Simulation summary

[r²SCAN] eta-carbide Mo₆Ni₆C: magnetic moment = 0.00 Bohr magnetons per atom